DFT results

Task: estimate the r²SCAN on HSE06 geometries result for a defect pair of titanium incorporated on the hafnium sublattice and fluorine incorporated on the oxygen sublattice (TiHf–FO) in HfZrO4 (Pc, monoclinic) (polar orthorhombic phase, Hf and Zr in alternate (001) planes, charge 0, spin 1/2, on the O site with 2 Hf and 1 Zr at a mean 2.11 Å, about C1 symmetry, nucleus: Zr with 7 O at 2.04 to 2.25 Å, 3.35 Å from the atom with the most spin) (remark: hardly checked against measurements for such a metal; the isotropic part lacks core polarization; in a test radical the isotropic part was over 25% off the all-electron value).
Answer: ⁹¹Zr anisotropic hyperfine coupling constant b (A∥ = a + 2b) 0.30 MHz

Q: What does HSE06 give for silver incorporated on the zirconium sublattice (AgZr) in m-ZrO2 (charge -2, spin 1/2, about C1 symmetry, nucleus: Zr with 7 O at 1.97 to 2.28 Å, 3.84 Å from the atom with the most spin) (remark: hardly checked against measurements for such a metal; the isotropic part lacks core polarization)?
A: The ⁹¹Zr anisotropic hyperfine coupling constant b (A∥ = a + 2b) is -1.22 MHz.